O segregated at the Σ7 (21-30)[0001] symmetric tilt grain boundary in hcp Ru, one solute atom per 0.61 nm² by DFT-r2SCAN (remark: not checked against measurements; the host has moments that may be an artifact) → FS segregation energy with the solute in its most stable site on either fracture surface, interstitial site in bulk Ru as zero (negative = bound) -4.05 eV
C segregant at the N-terminated Ru(0001)/TiN(111) coincidence interface, one solute atom per 1.01 nm², matched at 16:13 surface cells, rotated by 13.9°, TiN strained by 0.3% and 0.3% by DFT-r2SCAN (remark: not checked against measurements; an idealized interface, with no sites tried inside the TiN) → free-surface segregation energy from an interstitial site in bulk Ru (negative if bound), solute on the Ru fracture surface -1.73 eV